Computed values

Σ89 (994)[1-10] symmetric tilt grain boundary in bcc W by r2SCAN meta-GGA → minimum W-W distance 2.46 Å